Simulation summary

ordered Sc3SiSe0.5S1.5 (space group C2/m) by r²SCAN -> electrons per atom (filled shells, S 3p) 4.8, band centre from the Fermi level (filled shells, S 3p) -5.10 eV
C7H5ClO3 (space group P2_1/c) by r2SCAN+rVV10 -> electrons per atom (filled shells, Cl 3p) 5.1, band centre from the valence band top (filled shells, Cl 3p) -3.30 eV
Ba2CuAu3Ge4 (space group P-4m2) by r²SCAN -> electrons per atom (filled shells, Ba 5p) 6.0, band centre from the Fermi level (filled shells, Ba 5p) -13.32 eV, electrons per atom (filled shells, Cu 3d) 9.7, band centre from the Fermi level (filled shells, Cu 3d) -2.80 eV, electrons per atom (filled shells, Au 5d) 9.6, band centre from the Fermi level (filled shells, Au 5d) -5.04 eV
ScNpO4 (space group Cmmm) by r2SCAN+U -> electrons per atom (filled shells, O 2p) 4.7, band centre from the valence band top (filled shells, O 2p) -3.16 eV
Sc4RhPd2Ag (space group R-3m) by r²SCAN -> electrons per atom (filled shells, Ag 4d) 9.7, band centre from the Fermi level (filled shells, Ag 4d) -5.62 eV
NaPbBiBr6 (space group P-31c) by r2SCAN+rVV10 -> electrons per atom (filled shells, Br 4p) 5.4, band centre from the valence band top (filled shells, Br 4p) -1.57 eV
SrCaAu4Sn2 (space group R-3m) by r²SCAN -> electrons per atom (filled shells, Au 5d) 9.8, band centre from the Fermi level (filled shells, Au 5d) -4.56 eV, electrons per atom (filled shells, Sn 5s) 1.7, band centre from the Fermi level (filled shells, Sn 5s) -7.18 eV, electrons per atom (filled shells, Sn 5p) 3.2, band centre from the Fermi level (filled shells, Sn 5p) -3.04 eV
C30H32N4O2S2 (space group P-1) by r2SCAN+rVV10 -> electrons per atom (filled shells, N 2p) 3.6, band centre from the valence band top (filled shells, N 2p) -5.05 eV, electrons per atom (filled shells, S 3p) 4.4, band centre from the valence band top (filled shells, S 3p) -1.24 eV